## unsupported (001) nanosheet comprising 6 cationic layers of antipolar Pbca-ZrO2, 10.1 × 5.3 × 5.1 Å indexing cell, bare, 1 Zr replaced by Si per 53 Å² cell, dopants in the top cation layer
LDA on r²SCAN+rVV10 geometries results
remark: the same calculation in r2SCAN+rVV10 missed its lab check
dopant segregation energy referenced to the film's central layers (negative when segregation is favoured): -2.470 eV per Si

## a free-standing (110) film of 6 cation layers cut from rutile (P42/mnm) TiO2, 2×1 cell, bare, doped with 1 Si for Ti per 38 Å² cell, dopants in the second cation layer
one-shot HSE06 on r²SCAN+rVV10 orbitals and geometries results
remark: the same calculation in r2SCAN+rVV10 missed its lab check
dopant segregation energy referenced to the film's central layers (negative when segregation is favoured): -0.061 eV per Si